Calculated properties

[r2SCAN] monoclinic B2Fe5 (C2/c), (10-1) surface plane: workfunction = 3.98 eV
[r2SCAN] Ca3Ga2Sn2SiO12 (I41/acd): LTC in the direction of easiest heat flow at 300 K from the phonon Boltzmann equation at the r2SCAN level = 7.19 W/mK
[r2SCAN+rVV10] Ti2GaN (P63/mmc): ΔEf = -1.37 eV per atom
[AMSET without the carriers' screening of phonons (r2SCAN's bands fitted to HSE06's, with spin-orbit coupling)] orthorhombic Mg4Se5Zn (Cmc21), temperature: 900, bands: hse06, carriers: holes, doping: 19: p-type carrier mobility at 900 K computed with AMSET = 2 cm²/(V s), second-best-axis μp at 900 K computed with AMSET = 2 cm²/(V s), Fröhlich scattering fraction for holes in the impurity-free crystal at 900 K = 94 %, Fröhlich scattering rate for holes in the pristine material at 900 K = 397.1 per ps, hole mobility at p = 10¹⁹ cm⁻³ and 900 K (AMSET) = 2 cm²/(V s), AMSET electrical conductivity at 900 K for a hole concentration of 10¹⁹ cm⁻³ = 3 S/cm
[HSE06] tetragonal Ca4S5Sn (I4/mmm): magnetization M = 0.00 μ_B/atom
[r2SCAN] monoclinic Co3O6Rb (C2/m): ρ = 4.39 g/cc, E_hull (compound itself excluded from the hull) = -1 meV per atom, cohesive energy = 4.57 eV per atom
[r2SCAN] SnTe2 (P-3m1): ΔEf = -0.13 eV per atom
[r2SCAN+rVV10] tetragonal Be2HgSe4Zn (I-42m): ρ = 5.93 g/cc, E_hull (compound itself excluded from the hull) = 60 meV per atom, cohesive energy = 3.31 eV per atom
[r2SCAN] tetragonal Ru4ScSn3 (I4/mmm): shear modulus of elasticity = 103 GPa, E = 262 GPa
[Meep, on r2SCAN+U with the gap of HSE06] triclinic Cu3MgO14V4 (P1): wire-grid extinction ratio (ER) at λ = 365 nm = 0.1 dB, wire grid polarizer transmission (365 nm) = 96 %
[HSE06] orthorhombic GeO5Ti2 (Pmmn): theoretical energy gap = 3.51 eV
[r2SCAN] Tb2V2O7 (Fd-3m) (remark: 4f moments left out): largest site-resolved magnetic moment = 0.84 Bohr magnetons, net magnetization = 0.19 T, energetic preference for ferromagnetism over the lowest-lying alternative ordering = 10 meV per magnetic atom
[r2SCAN] Heusler HfInPd2, (110) surface plane: workfunction = 4.24 eV
[HSEsol] In3AlSb4 (P-43m): static k value = 14.1
[PBE0] orthorhombic Al2HfO5 (Cmcm): clamped-ion dielectric permittivity ε(∞) = 3.22, lowest optical phonon frequency at Γ = -39 1/cm, frequency of the highest optical mode at the Γ point (LO–TO splitting included) = 939 1/cm
[r2SCAN] orthorhombic O5Sc2Zr (Cmcm), (023) surface plane: surface energy per unit area = 1.17 J/m^2